Calculations on a single ruthenium adatom on ruthenium (0001) with a quarter-monolayer carbon coverage with r2SCAN+rVV10 (remark: this method missed its lab check on metal adatoms; the added element's arrangement is assumed; one such structure, met by chance) yield an adsorption energy from the free atom, once it has entered or rearranged the surface of -6.443 eV.